Calculated properties

a C dangling bond (backed by three C, a C on a Si site of the top layer) near the interface of SiO2 on the polar faces of 4H-SiC (model 4), 0.9 Å into the 4H-SiC from interface 1, the Si face, (0001), of 4H-SiC against SiO2, total charge 0, reaction: C-H + H2O → C-OH + H2 | HISS + transition-state theory with a kT/h prefactor (remark: one path at one site in one model; the products have a lower arrangement; not checked against measurements) | log10 of the zero-point-corrected reverse rate per second (at 125 °C) -14.0 | log10 of the zero-point-corrected reverse rate per second (at 400 °C) -2.8
clean (110) facet of W, tetrakis(dimethylamido)hafnium adsorbed on a full inhibitor layer of trichloro(propyl)silane (bound by Si(nPr)Cl3 → SiC3H7* + 3 Cl*; 1.3 per nm²), less one molecule per cell,, slab cell with a surface area of 1.48 nm² | optB88-vdW//r2SCAN+rVV10 (remark: not checked against measurements; the inhibitors move aside, over an unknown barrier) | molecular adsorption energy (negative if bound) -3.36 eV
W(110)/a-SiO2/W(110) (+1.8 O/nm²), O atom (bonded to 1 Si at 1.65 Å and 3 W at 2.17 to 2.25 Å; 1.4 Å outside the electrode's outer plane) in a stack | PBEsol ΔSCF on r2SCAN geometries (remark: atoms' shifts narrowly missed their lab check; one small model of the interface; the stack has a lower, rebuilt form; the oxide's binding energies are probably too high) | core-level O 1s binding energy (from the Fermi level, calibrated to one measured line) 532.49 eV
[MoOF(OH)2(H2O)2] (solvent: water), distorted octahedron, spin multiplicity 2 | ωB97M-V/SMD//B3LYP-D4 with no outer waters | spin population on Mo 0.97
amorphous indium zinc oxide with an atomic In:Zn ratio of 1:1, O atom (bonded to 1 In and 3 Zn; 2.82 Å from the defect) at interstitial H (charge -1; as H on metal; nearest metals Zn at 1.7 Å, Zn at 1.8 Å, In at 2.2 Å, Zn at 3.3 Å and Zn at 3.3 Å) | LAK on r2SCAN geometries (remark: such values missed their lab check; a learned potential made the glass; usually not the lowest form at this charge; includes a lasting rearrangement of the glass) | quadrupole coupling C_Q of ¹⁷O 1.72 MHz
gaseous HfCl4(AsH3), name: (arsine)tetrachlorohafnium | ωB97X-D3(BJ) | Hirshfeld charge on the Hf atom 0.55 e | least positive Hirshfeld charge on one Cl atom -0.20 e | most positive Hirshfeld charge on one Cl atom -0.19 e | Hirshfeld charge on the arsine ligand 0.22 e
GaN in the flat-layer P6_3/mmc-type hexagonal structure (planarity imposed), 16.7% of cation sites occupied by B, -1% biaxial strain relative to the wurtzite phase's (0001) plane, one Ga40B8N48 SQS cell | HSE06 on r2SCAN+rVV10 geometries (remark: not checked against measurements) | highest filled level relative to the wurtzite film's (aligned at the anions) -0.12 eV | lowest empty level relative to the wurtzite film's (aligned at the anions) -0.39 eV
ZnO (zinc(II) oxide), In(Zn)-V(O) associate, charge +1, atom: In with 3 O at 2.13 to 2.15 Å, part of the defect | HSE06 ΔSCF on r2SCAN geometries (remark: such values missed their lab check, which had only other elements) | core-level In 3d binding-energy shift (relative to In on Zn's site at charge +1) -0.40 eV
amorphous Ga2O3, O atom (bonded to 3 Ga; 2.30 Å from the defect) at an O vacancy (charge 0; the missing O was bonded to 4 Ga; nearest metals Ga at 1.5 Å, Ga at 1.8 Å, Ga at 2.3 Å, Ga at 2.3 Å and Ga at 3.4 Å) | LAK on r2SCAN geometries (remark: such values missed their lab check; a learned potential made the glass; the sign means little, as η is near 1) | quadrupole coupling C_Q of ¹⁷O -5.02 MHz
amorphous phase of In-Ga-Zn-O with 3:1:1 cation stoichiometry, O atom (bonded to 4 In at 2.12 to 2.37 Å), quenched structure 1, no defects | LAK on r2SCAN geometries (remark: such values missed their lab check; a learned potential made the glass) | quadrupole coupling C_Q of ¹⁷O -2.62 MHz
the gas-phase dissociation SiF(NH3) → Si(NH3) + F | r2SCAN-D4//ωB97X-D3(BJ) (remark: not checked against measurements) | bond dissociation energy at 0 K 5.84 eV
gas-phase dissociative electron attachment e⁻ + GaMe2I → GaMe2 + I⁻ | PBE0-D3(BJ)//ωB97X-D3(BJ) (remark: not checked against measurements) | thermochemical threshold energy at 0 K 0.47 eV